First-principles data

Q: What does r2SCAN+rVV10 give for CuI2O6 (P21/m)?
A: The electric field gradient (EFG) Vzz at copper nuclei is -18.4 ×10²¹ V/m², the asymmetry parameter of the electric field gradient at Cu is 0.08, the Cu quadrupolar coupling constant CQ (absolute value) is 98.0 MHz and the highest Cu NQR frequency is 49.1 MHz.

Task: estimate the DFT (r2SCAN) result for Cu3Ni (R-3m).
Answer: electric field gradient (EFG) Vzz at nickel nuclei 1.08 ×10²¹ V/m², asymmetry parameter of the electric field gradient at Ni 0.00, Ni quadrupolar coupling constant CQ (absolute value) 4.23 MHz, highest Ni NQR frequency 2.11 MHz, electric field gradient (EFG) Vzz at copper nuclei -1.01 ×10²¹ V/m² and asymmetry parameter of the electric field gradient at Cu 0.25

Task: estimate the r2SCAN+rVV10 result for ScCdKCl6 (P-31c).
Answer: electric field gradient (EFG) Vzz at scandium nuclei -0.188 ×10²¹ V/m², asymmetry parameter of the electric field gradient at Sc 0.00, Sc quadrupolar coupling constant CQ (absolute value) 0.999 MHz, highest Sc NQR frequency 0.214 MHz, electric field gradient (EFG) Vzz at chlorine nuclei -6.09 ×10²¹ V/m² and asymmetry parameter of the electric field gradient at Cl 0.48

Q: What does r2SCAN+rVV10 give for CdAgKSe2 (Cmme)?
A: The electric field gradient (EFG) Vzz at potassium nuclei is -0.25 ×10²¹ V/m², the asymmetry parameter of the electric field gradient at K is 0.40, the K quadrupolar coupling constant CQ (absolute value) is 0.360 MHz, the highest K NQR frequency is 0.185 MHz, the electric field gradient (EFG) Vzz at silver nuclei is -20.8 ×10²¹ V/m² and the asymmetry parameter of the electric field gradient at Ag is 0.33.

Task: estimate the DFT (r2SCAN) result for FrPtIO6 (P312).
Answer: electric field gradient (EFG) Vzz at oxygen nuclei -15.0 ×10²¹ V/m², asymmetry parameter of the electric field gradient at O 0.73, O quadrupolar coupling constant CQ (absolute value) 9.29 MHz and highest O NQR frequency 2.57 MHz

Task: estimate the r2SCAN+U result for FeSbF4 (C2/m).
Answer: electric field gradient (EFG) Vzz at iron nuclei 11.5 ×10²¹ V/m², asymmetry parameter of the electric field gradient at Fe 0.90, electric field gradient (EFG) Vzz at antimony nuclei -49.2 ×10²¹ V/m², asymmetry parameter of the electric field gradient at Sb 0.46, Sb quadrupolar coupling constant CQ (absolute value) 646 MHz and highest Sb NQR frequency 187 MHz

Task: estimate the DFT (r2SCAN) result for GaHfNi2 (P63/mmc).
Answer: electric field gradient (EFG) Vzz at nickel nuclei -3.72 ×10²¹ V/m², asymmetry parameter of the electric field gradient at Ni 0.00, Ni quadrupolar coupling constant CQ (absolute value) 14.6 MHz, highest Ni NQR frequency 7.28 MHz, electric field gradient (EFG) Vzz at hafnium nuclei -14.6 ×10²¹ V/m² and asymmetry parameter of the electric field gradient at Hf 0.00

Q: What does DFT (r2SCAN) give for Be2PdZr2 (P4/mbm)?
A: The electric field gradient (EFG) Vzz at zirconium nuclei is -8.96 ×10²¹ V/m², the asymmetry parameter of the electric field gradient at Zr is 0.83, the Zr quadrupolar coupling constant CQ (absolute value) is 38.1 MHz, the highest Zr NQR frequency is 10.4 MHz, the electric field gradient (EFG) Vzz at palladium nuclei is 13.9 ×10²¹ V/m² and the asymmetry parameter of the electric field gradient at Pd is 0.00.

Q: What does DFT (r2SCAN) give for AlLiOS (Pmc21)?
A: The electric field gradient (EFG) Vzz at sulfur nuclei is -5.08 ×10²¹ V/m², the asymmetry parameter of the electric field gradient at S is 0.62, the S quadrupolar coupling constant CQ (absolute value) is 8.52 MHz and the highest S NQR frequency is 4.52 MHz.

Q: What does r2SCAN+U+rVV10 give for Fe2LiKI8 (C2/m)?
A: The electric field gradient (EFG) Vzz at potassium nuclei is -1.13 ×10²¹ V/m², the asymmetry parameter of the electric field gradient at K is 0.66, the K quadrupolar coupling constant CQ (absolute value) is 1.65 MHz, the highest K NQR frequency is 0.881 MHz, the electric field gradient (EFG) Vzz at lithium nuclei is 0.028 ×10²¹ V/m² and the asymmetry parameter of the electric field gradient at Li is 0.59.

Task: estimate the DFT (r2SCAN) result for Na3InP2O8 (P21/c).
Answer: electric field gradient (EFG) Vzz at indium nuclei 4.77 ×10²¹ V/m², asymmetry parameter of the electric field gradient at In 0.68, In quadrupolar coupling constant CQ (absolute value) 89.0 MHz and highest In NQR frequency 14.3 MHz

Q: What does r2SCAN+U give for NiLiOF2 (P21/c)?
A: The electric field gradient (EFG) Vzz at lithium nuclei is -0.108 ×10²¹ V/m², the asymmetry parameter of the electric field gradient at Li is 0.87, the Li quadrupolar coupling constant CQ (absolute value) is 0.105 MHz, the highest Li NQR frequency is 0.058 MHz, the electric field gradient (EFG) Vzz at oxygen nuclei is 29.7 ×10²¹ V/m² and the asymmetry parameter of the electric field gradient at O is 0.25.